Calculated properties

- CdInAlSe3Te (space group P1, triclinic), +3.6% strain along the [100] axis, no transverse cell relaxation: DFT (r2SCAN) lowest q = 0 optical phonon frequency ν_opt (minus sign if imaginary) 55.16 cm^-1, average high-frequency dielectric constant 6.391, static refractive index n(0) averaged over directions 2.528
- CaTl2I4 (space group C2/m, monoclinic): DFT (PBEsol) lowest q = 0 optical phonon frequency ν_opt (minus sign if imaginary) 23.19 cm^-1, static refractive index n(0) averaged over directions 2.229
- Be2CdZn2S5 (space group R3m, rhombohedral), (11-20) plane strained biaxially by +3%, remaining dimensions unchanged: DFT (r2SCAN) lowest q = 0 optical phonon frequency ν_opt (minus sign if imaginary) 44.89 cm^-1
- ZrAu4 (space group I4/m, tetragonal): hybrid DFT (HSE06) lowest q = 0 optical phonon frequency ν_opt (minus sign if imaginary) 76.79 cm^-1
- NaCd2AlS4 (space group I-42m, tetragonal): DFT (PBEsol) lowest q = 0 optical phonon frequency ν_opt (minus sign if imaginary) 60.87 cm^-1, average high-frequency dielectric constant 5.110, static refractive index n(0) averaged over directions 2.261, double refraction (ne − no) -0.033
- MgY2Te4 (space group R-3m, rhombohedral), in the unit cell of MgBi2Te4: rVV10 lowest q = 0 optical phonon frequency ν_opt (minus sign if imaginary) 30.26 cm^-1
- rhombohedral BiFeO3 (space group R3c), +2% biaxial strain in the (10-10) plane: PET-OMat-S (machine-learned potential) lowest q = 0 optical phonon frequency ν_opt (minus sign if imaginary) 77.88 cm^-1
- TiIrRhIn (space group I-4m2): hybrid DFT (HSE06) lowest q = 0 optical phonon frequency ν_opt (minus sign if imaginary) 138.0 cm^-1
- Al6TeO12 (space group R-3, rhombohedral): HSEsol lowest q = 0 optical phonon frequency ν_opt (minus sign if imaginary) 244.1 cm^-1
- PdPtAuCu2 (space group Cm, monoclinic), under 5 GPa pressure: PET-OMat-S (machine-learned potential) lowest q = 0 optical phonon frequency ν_opt (minus sign if imaginary) 96.61 cm^-1
- Hf5Ni (space group P4/mmm): hybrid DFT (HSE06) lowest q = 0 optical phonon frequency ν_opt (minus sign if imaginary) 51.32 cm^-1
- TaRhCoZn (space group I-4m2, tetragonal), under 10 GPa pressure: DFT (r2SCAN) lowest q = 0 optical phonon frequency ν_opt (minus sign if imaginary) 157.3 cm^-1
- Zr3VP4 (space group P3m1, trigonal): hybrid DFT (HSE06) lowest q = 0 optical phonon frequency ν_opt (minus sign if imaginary) 116.3 cm^-1
- Co4N (space group Pm-3m), +0.8% biaxial strain in the (001) plane: DFT (r2SCAN) lowest q = 0 optical phonon frequency ν_opt (minus sign if imaginary) 131.4 cm^-1
- Cu2InGaTe4 (space group I-42m, tetragonal), (001) plane strained biaxially by +1%: DFT (PBEsol) lowest q = 0 optical phonon frequency ν_opt (minus sign if imaginary) 48.56 cm^-1
- Li2Hg2PSb (space group R3m), -1.5% uniaxial strain along [1-100], other dimensions held: DFT (r2SCAN) lowest q = 0 optical phonon frequency ν_opt (minus sign if imaginary) 27.71 cm^-1
- In3GaSe2S2 (space group Cm, monoclinic), under 6 GPa pressure: rVV10 lowest q = 0 optical phonon frequency ν_opt (minus sign if imaginary) 42.51 cm^-1
- Au2GaAlO4 (space group Pmma, orthorhombic): PET-OMAD-S (machine-learned potential) lowest q = 0 optical phonon frequency ν_opt (minus sign if imaginary) 58.60 cm^-1, Tr(κL)/3 at 300 K 21.67 W/(m K), Tr(κL)/3 at 300 K with zero isotopic mass variance 21.78 W/(m K)
- ZnRhF6 (space group R-3, rhombohedral), (0001) plane strained biaxially by +0.8%: DFT (r2SCAN) lowest q = 0 optical phonon frequency ν_opt (minus sign if imaginary) 134.1 cm^-1
- WPd4 (space group R-3m, rhombohedral): DFT (r2SCAN) lowest q = 0 optical phonon frequency ν_opt (minus sign if imaginary) 51.13 cm^-1
- Sb3GaN2As2 (space group Amm2, orthorhombic), in the unit cell of In3GaN2As2: PET-OMAD-S (machine-learned potential) lowest q = 0 optical phonon frequency ν_opt (minus sign if imaginary) -123.9 cm^-1
- Mg4O3S (space group I-42m, tetragonal), under 12 GPa pressure: DFT (r2SCAN) lowest q = 0 optical phonon frequency ν_opt (minus sign if imaginary) 229.8 cm^-1, average high-frequency dielectric constant 3.482, static refractive index n(0) averaged over directions 1.866, double refraction (ne − no) 0.058
- BaFe2PAs (space group I4mm, tetragonal): DFT (r2SCAN) lowest q = 0 optical phonon frequency ν_opt (minus sign if imaginary) 95.58 cm^-1
- TaPd (space group P4/nmm, tetragonal), [100] axis strained uniaxially by -0.8%: hybrid DFT (HSE06) lowest q = 0 optical phonon frequency ν_opt (minus sign if imaginary) 137.7 cm^-1
- Li2CdSiSe4 (space group I-4): vdW-DF-cx lowest q = 0 optical phonon frequency ν_opt (minus sign if imaginary) 48.15 cm^-1
- GaVO4 (space group Cmcm): PET-MAD-S 1.6 (machine-learned potential) lowest q = 0 optical phonon frequency ν_opt (minus sign if imaginary) 152.2 cm^-1, Tr(κL)/3 at 300 K 13.30 W/(m K), Tr(κL)/3 at 300 K with zero isotopic mass variance 13.38 W/(m K)
- PbH4O2BrCl (space group Cm, monoclinic): DFT (PBEsol) lowest q = 0 optical phonon frequency ν_opt (minus sign if imaginary) 30.70 cm^-1, average high-frequency dielectric constant 3.021, static refractive index n(0) averaged over directions 1.738
- Mo3In (space group Pm-3n, cubic): WC lowest q = 0 optical phonon frequency ν_opt (minus sign if imaginary) 90.37 cm^-1
- Sr2NiCuSb2 (space group P-6m2, hexagonal): hybrid DFT (HSE06) lowest q = 0 optical phonon frequency ν_opt (minus sign if imaginary) 61.43 cm^-1
- Ti6O (space group P-31m, trigonal), (11-20) plane strained biaxially by -2%: SevenNet-l3i5 (machine-learned potential) lowest q = 0 optical phonon frequency ν_opt (minus sign if imaginary) 129.2 cm^-1
- SrCa4CdS6 (space group C2/m), on the lattice of SrCa4CdSe6: hybrid DFT (HSE06) lowest q = 0 optical phonon frequency ν_opt (minus sign if imaginary) -40.71 cm^-1
- Ga2AlInAs3Sb (space group Cm): DFT (PBEsol) lowest q = 0 optical phonon frequency ν_opt (minus sign if imaginary) 58.21 cm^-1